Simulation summary

Pd$_{6}$AuBi (space group P4/mmm) | DFT (r2SCAN) | abs(C$_{Q}$) for Bi: 2.36 MHz | highest Bi NQR frequency: 0.393 MHz
Hf2MoAu (space group P4/mmm) | DFT (r2SCAN) | electric field gradient V$_{zz}$ at Hf: 8.08 ×10²¹ V/m² | abs(C$_{Q}$) for Hf: 658 MHz | highest Hf NQR frequency: 141 MHz
NiIrGaAl (space group P4mm) | DFT (r2SCAN) | abs(C$_{Q}$) for Ir: 42.6 MHz | highest Ir NQR frequency: 21.3 MHz
Ga$_{3}$VO$_{7}$ (space group R3m) | DFT (r2SCAN) | Ga RMS displacement per axis at 298 K: 0.068 Å | V RMS displacement per axis at 298 K: 0.071 Å | O RMS displacement per axis at 298 K: 0.104 Å
MgFe$_{4}$Pt$_{5}$ (space group P4/mmm) | r²SCAN + SOC | MAE per unit volume: 3.89 MJ/m³ | magnetic anisotropy ΔE: 0.86 meV per magnetic atom | μ₀H_a: 8.2 T | hardness parameter κ: 1.86 | upper limit of the energy product: 281 kJ/m³
La$_{2}$Ga (space group Immm) | DFT (r2SCAN) | resistivity × MFP, worst axis: 37.3 ×10⁻¹⁶ Ω m²
amorphous Al$_{0.5}$Ca$_{0.5}$O$_{0.76}$N$_{0.33}$/4H-SiC gate stack | r²SCAN with hybrid band edges (remark: a learned potential made the glass; this method missed its lab check) | valence-edge offset (hole barrier): 1.047 eV
La4IrAsS2 (space group P2/m), 193Ir Mössbauer spectrum | r²SCAN+rVV10 | nuclear quadrupole splitting of Ir: 5.15 mm/s | electric field gradient V$_{zz}$ at Ir: 33.1 ×10²¹ V/m² | asymmetry parameter of the electric field gradient at Ir: 0.24
LaAu$_{2}$Ge (space group P6$_{3}$/mmc) | DFT (r2SCAN) | electric field gradient V$_{zz}$ at Au: 3.06 ×10²¹ V/m² | asymmetry parameter of the electric field gradient at Au: 0.00
LaIr6Ge3Si (space group P-6m2) | DFT (r2SCAN) | electric field gradient V$_{zz}$ at Si: 0.97 ×10²¹ V/m²
RbKCoO$_{3}$ (space group P2$_{1}$/m) | DFT (r2SCAN) | antiferromagnetic transition temperature: 34 K | mean-field critical temperature: 72 K | Weiss temperature: -78 K | magnon band width: 13 meV | maximum spin-wave velocity: 5.3 km/s | lowest magnon velocity: 1.5 km/s
film of tetragonal LaOBr(001) on tetragonal PbClF(001) | r²SCAN+rVV10 with HSE06 band edges (remark: this method missed its lab check) | CBM of the film relative to the substrate: 1.37 eV
BiScSe$_{3}$ (space group P2$_{1}$/m) | r²SCAN + SOC (remark: The undoped crystal's own electrons and holes change the coefficient by 10 μV/K or more up to 10¹⁸ per cm³ at 600 K and up to 10¹⁹ at 900 K, and the second set's often at heavier doping and lower temperature too. Those values hang on the gap, and on giving electrons and holes the same relaxation time. r2SCAN usually makes a gap too narrow. HSE06 gives these bands a gap of 0.84 eV) | S (undoped, 600 K): -2 μV K⁻¹ | S (undoped, 900 K): 5 μV K⁻¹
Ba$_{4}$O$_{3}$ (space group P-43m), O monovacancy, Δμ at the growth limit of lowest defect ΔH$_{f}$ | r²SCAN+rVV10 with HSE06 band edges (remark: further charges may be stable) | ΔH$_{f}$ (E$_{F}$ = E$_{VBM}$ + E$_{g}$/2): 0.07 eV
ZnSnSb2 (space group I-42d), interstitial H | hybrid DFT (HSE06) | charge-state transition level (-/+) referenced to the VBM: 0.45 eV | charge-state transition level (-/+) under the CBM: 0.12 eV
CrNpSe4 (space group P2/m) | r²SCAN+rVV10 | electron affinity of the monolayer: 5.56 eV | single-layer strain on separation from the parent crystal: 0.0 %
ZrFe$_{5}$Al$_{7}$ (space group Imm2) | r²SCAN + SOC | MAE per unit volume: 0.44 MJ/m³ | magnetic anisotropy ΔE: 0.10 meV per magnetic atom | μ₀H_a: 1.7 T | hardness parameter κ: 1.15 | upper limit of the energy product: 84 kJ/m³
MnIrO4 (space group Cmmm), 193Ir Mössbauer spectrum | DFT (r2SCAN) | nuclear quadrupole splitting of Ir: 3.62 mm/s | electric field gradient V$_{zz}$ at Ir: 21.7 ×10²¹ V/m² | asymmetry parameter of the electric field gradient at Ir: 0.71
Pt$_{2}$Cu$_{5}$Al (space group Pbam) | DFT (r2SCAN) | electric field gradient V$_{zz}$ at Pt: -7.68 ×10²¹ V/m² | asymmetry parameter of the electric field gradient at Pt: 0.33
Sc$_{2}$HfIr$_{2}$ (space group P-3m1) | DFT (r2SCAN) | abs(C$_{Q}$) for Hf: 1994 MHz | highest Hf NQR frequency: 427 MHz | electric field gradient V$_{zz}$ at Ir: -8.91 ×10²¹ V/m² | asymmetry parameter of the electric field gradient at Ir: 0.00 | abs(C$_{Q}$) for Ir: 176 MHz | highest Ir NQR frequency: 87.9 MHz
AlN (space group F-43m), interstitial N | r²SCAN with HSE06 band edges (remark: further charges may be stable) | charge-state transition level (2+/3+) referenced to the VBM: 0.09 eV | charge-state transition level (2+/3+) under the CBM: 4.47 eV
HgBeS$_{2}$ (space group Pna2$_{1}$) | DFT (r2SCAN) | electric field gradient V$_{zz}$ at Hg: 6.84 ×10²¹ V/m² | asymmetry parameter of the electric field gradient at Hg: 0.39 | abs(C$_{Q}$) for Hg: 64.0 MHz | highest Hg NQR frequency: 32.8 MHz
Ba$_{2}$Ag$_{2}$HfSe$_{5}$ (space group C2/m), hole-type charge carriers | r²SCAN + SOC (remark: The undoped crystal's own electrons and holes change the coefficient by 10 μV/K or more up to 10¹⁸ per cm³ at 600 K and up to 10¹⁹ at 900 K, and the second set's often at heavier doping and lower temperature too. Those values, of which some even have their sign reversed, hang on the gap, and on giving electrons and holes the same relaxation time. r2SCAN usually makes a gap too narrow. HSE06 gives these bands a gap of 0.85 eV) | maximum S²σ/τ at 900 K for abs(S) ≥ 100 μV/K: 16 ×10¹⁰ W/(m K² s)
Sr$_{2}$NiPtIn$_{4}$ (space group Amm2) | DFT (r2SCAN) | asymmetry parameter of the electric field gradient at Ni: 0.11 | electric field gradient V$_{zz}$ at Pt: 17.2 ×10²¹ V/m² | asymmetry parameter of the electric field gradient at Pt: 0.25
ReIr$_{3}$ (space group P6$_{3}$/mmc) | DFT (r2SCAN) | abs(C$_{Q}$) for Ir: 42.3 MHz | highest Ir NQR frequency: 21.6 MHz
Ca2Pt2Au (space group C2/c) | DFT (r2SCAN) | electric field gradient V$_{zz}$ at Au: -25.1 ×10²¹ V/m² | asymmetry parameter of the electric field gradient at Au: 0.22 | abs(C$_{Q}$) for Au: 332 MHz | highest Au NQR frequency: 168 MHz
Sr$_{5}$IrAu (space group C2/c), Au-197 Moessbauer spectrometry | DFT (r2SCAN) | nuclear quadrupole splitting of Au: 0.82 mm/s | electric field gradient V$_{zz}$ at Au: 7.25 ×10²¹ V/m² | asymmetry parameter of the electric field gradient at Au: 0.61
CsCdRuBr6 (space group C2) | r²SCAN+rVV10 shifted to the HSE06 gap | direct absorption edge (α = 10 μm⁻¹): 3.59 eV
Mo$_{2}$CrSi (space group Ama2) | DFT (r2SCAN) | E(best non-AM order) − E(best AM order): 14 meV per magnetic atom
YZr$_{4}$Co$_{5}$ (space group P4/mmm) | r²SCAN + SOC | MAE per unit volume: -0.064 MJ/m³ | magnetic anisotropy ΔE: -0.014 meV per magnetic atom
NaMgIrO4 (space group Imma) | DFT (r2SCAN) | electric field gradient V$_{zz}$ at Ir: 8.59 ×10²¹ V/m² | asymmetry parameter of the electric field gradient at Ir: 0.65 | abs(C$_{Q}$) for Ir: 169 MHz | highest Ir NQR frequency: 90.5 MHz
In2GeSe (space group I-42d), Fe on In's site | hybrid DFT (HSE06) | charge-state transition level (-/0) referenced to the VBM: 0.43 eV | charge-state transition level (-/0) under the CBM: 0.06 eV